Calculated properties

MoCrO$_6$ [#127]; r²SCAN; lattice constant a 5.133 angstrom; c-axis lattice parameter 7.387 angstrom; theoretical density 4.162 g/cm^3; mean distance to the closest neighbouring atom 1.839 angstrom
AlScMgO$_4$ [#160], uniaxial strain ε = -0.8% along [11-20]; GGA-PBEsol; lattice constant a 3.242 angstrom; c-axis lattice parameter 24.89 angstrom; theoretical density 3.542 g/cm^3; mean distance to the closest neighbouring atom 1.928 angstrom; minimum first-shell distance around Mg 1.947 angstrom; maximum distance from Mg to its first-shell neighbors 1.978 angstrom
Sn$_4$SSe$_5$Te$_2$ [#156], (0001) biaxial strain, ε = +1%; PBE+D3(BJ); lattice constant a 3.900 angstrom; c-axis lattice parameter 24.21 angstrom; theoretical density 6.024 g/cm^3; mean distance to the closest neighbouring atom 2.768 angstrom; minimum first-shell distance around Te 2.928 angstrom; maximum distance from Te to its first-shell neighbors 2.940 angstrom
CaNa$_2$OF$_2$ [#123]; GGA-PBE; lattice constant a 4.709 angstrom; c-axis lattice parameter 4.595 angstrom; theoretical density 2.282 g/cm^3; mean distance to the closest neighbouring atom 2.297 angstrom; minimum first-shell distance around Ca 2.297 angstrom; maximum distance from Ca to its first-shell neighbors 2.355 angstrom
ordered Hf$_{0.25}$Zr$_{0.75}$O$_2$ [#115]; r²SCAN; lattice constant a 3.592 angstrom; c-axis lattice parameter 10.43 angstrom; theoretical density 7.160 g/cm^3; mean distance to the closest neighbouring atom 2.070 angstrom
Bi$_2$Ga$_2$CaBa [#10], uniaxial strain ε = +1.2% along [100]; GGA-PBEsol; lattice constant a 4.599 angstrom; unit cell dimension b 4.440 angstrom; c-axis lattice parameter 8.986 angstrom; theoretical density 6.654 g/cm^3; mean distance to the closest neighbouring atom 2.883 angstrom; minimum first-shell distance around Ba 3.667 angstrom
Ga$_6$Fe$_2$Cr$_4$Sm [#71]; GGA-PBE; lattice constant a 5.015 angstrom; unit cell dimension b 8.716 angstrom; c-axis lattice parameter 8.828 angstrom
ordered Sn$_{0.625}$Si$_{0.375}$ [#156], at a pressure of 2 GPa; GGA-PBE; lattice constant a 4.300 angstrom; c-axis lattice parameter 14.34 angstrom; theoretical density 4.901 g/cm^3; mean distance to the closest neighbouring atom 2.595 angstrom; average Sn-site bond length (4 nearest neighbors) 2.730 angstrom
InGa2BAs4 [P3m1]; GGA-PBE; lattice constant a 3.965 angstrom; c-axis lattice parameter 13.29 angstrom; theoretical density 5.182 g/cm^3; mean distance to the closest neighbouring atom 2.374 angstrom
MgGeO2 [Amm2], at 5 GPa; GGA-PBEsol; lattice constant a 2.967 angstrom; unit cell dimension b 3.063 angstrom; c-axis lattice parameter 9.650 angstrom; theoretical density 4.883 g/cm^3; mean distance to the closest neighbouring atom 1.972 angstrom; minimum first-shell distance around Ge 1.938 angstrom
InPt$_6$Sb [#123]; GGA-PBE; lattice constant a 4.062 angstrom; c-axis lattice parameter 8.130 angstrom; theoretical density 17.42 g/cm^3; mean distance to the closest neighbouring atom 2.872 angstrom
Al$_6$WTi [#123], (001) biaxial strain, ε = -2.4%; GGA-PBE; lattice constant a 3.728 angstrom; c-axis lattice parameter 8.544 angstrom; theoretical density 5.503 g/cm^3; mean distance to the closest neighbouring atom 2.636 angstrom; minimum first-shell distance around Ti 2.636 angstrom; maximum distance from Ti to its first-shell neighbors 2.827 angstrom